crystal & symmetry & system & functional & remark & result \\
\hline
hydroxylated α-cristobalite SiO2(101) with 4.9 single silanols per nm² & - & reaction O-MoCl4* + MeOH → O-MoCl3(OMe)* + HCl (co-reactant's ligand exchange; following O-H* + MoCl5 → O-MoCl4* + HCl; the grafted Mo is bonded to one O of the surface), periodic surface cell, 1.63 nm² & r2SCAN+rVV10 & this method missed its lab check on barriers; the path ends above the lowest product, and the step's own rise may be far lower; the saddle may be that of another motion & overall energy barrier including desorption (largest rise from any state to a later one) 1.31 eV \\
GaAl3P4 & P-43m & tungsten at the gallium position (W_Ga), ordered compound, μi set to the pure elements & r2SCAN with HSE06 band edges & not checked against measurements & midgap formation energy 3.08 eV; favoured charge state with the Fermi energy at the middle of the band gap 1 e \\
IrAl & Pm-3m & Na migration by the vacancy mechanism, on Al's site, paired with a vacancy of Al & PBEsol on r2SCAN geometries & not checked against measurements; may not be converged with the cell's size & solute–vacancy binding energy (positive = attractive) -0.29 eV \\
hydrogen-free a-SiOC containing 9 at.% carbon (Si42C10O64 cell) & - & reaction Si-C + H2S → Si-SH + H-C of one molecule with one Si-C bond, one site selected for low TS energy, d(Si–C) = 2.05 Å, attacked Si with 2 O and 2 C neighbors, leaving C with 4 Si, ∠Si–C–Si = 100°, 101°, 113° from the attacked bond & r2SCAN+rVV10 & barely checked against measurements; the glass is a bond-switching model; probably about 0.2 eV too low, to judge by coupled cluster on molecules & ΔE‡ (relative to the separated gas molecule and glass) 1.52 eV; activation barrier ΔE‡ referenced to the molecule's most stable precursor state at the bond 1.98 eV \\
wz-GaN:Li,Ti with 8.33% Li and 16.7% Ti as percentages of all cation sites & - & unstressed, one Ga36Ti8Li4N48 SQS, +P to −P along the lowest unconstrained path located, 48 f.u. switched & HSE06 on r2SCAN+rVV10 geometries & - & calculated bandgap (at the transition state) 2.29 eV \\
gas-phase reaction Pt(CH3)2(cod) + BCl3 → Pt(CH3)Cl(cod) + BCl2CH3 & - & cod: 1,5-cyclooctadiene & ωB97M-V//ωB97X-D3(BJ) & - & Eckart tunneling correction factor for the highest transition state at 100 °C 1; Eckart tunneling correction factor for the highest transition state at 200 °C 1; Eckart tunneling correction factor for the highest transition state at 300 °C 1; Eckart tunneling correction factor for the highest transition state at 400 °C 1 \\
gallium nitride & - & interstitial tantalum atom (Ta_i), overall spin moment 0 μB when the defect charge is +5, 1 μB when it is +4 & HISS & the same atoms are lower as another defect; an unsure charge correction; such values missed their lab check & emission linewidth at 0 K for electron capture by the +5 charge state 0.44 eV \\
monoclinic hafnium oxide & - & nitrogen–vacancy complex (N_O–V_O), O sites: CN = 3 to Hf, d_avg = 2.08 Å, and CN = 3 to Hf, d_avg = 2.08 Å, M = 1 μB (q = +2), 0 μB (q = +1), metastable at q = +1 & r²SCAN & one charge is never the lowest (negative U); such values missed their lab check & emission linewidth at 0 K for electron capture by the +2 charge state 0.51 eV \\